First-principles data

At the DFT (r2SCAN) level, SrSnS₂ (Fd3̄m, No. 227) shows a mean electron effective mass of 0.38 m_e. According to DFT (r2SCAN), LiCaN (P4₂/mmc, No. 131) has a mean electron effective mass of 0.31 m_e. According to DFT (r2SCAN), Be2SbN3 (Cmc21) has a mean electron effective mass of 0.35 m_e. At the DFT (r2SCAN) level, FeAuSe₂ (I4̄2d, No. 122) shows a mean electron effective mass of 1.31 m_e. According to r²SCAN+rVV10, In2AsSeI (Pmn21) has a mean electron effective mass of 0.15 m_e. According to DFT (r2SCAN), LaSbO4 (Cmc21) has a mean electron effective mass of 0.61 m_e. At the DFT (r2SCAN) level, MgGeAs₂ (I4̄2d, No. 122) shows a mean electron effective mass of 0.12 m_e. At the r²SCAN+D4 level, alpha-TiNBr (Pmmn, No. 59) shows a mean electron effective mass of 0.42 m_e.